Computed values

| Crystal | Case | Theory | Remark | Eem^vert (e⁻ capture, initial q = +1) [eV] | Vertical photoionization energy for hole emission from charge state +1 [eV] |
|---|---|---|---|---|---|
| tetragonal rutile SnO2 | Cr_Sn center, net magnetization 1 μB (q = +1), 2 μB (q = 0) | HISS | the spin is unsure; such values missed their lab check | 2.48 | 1.57 |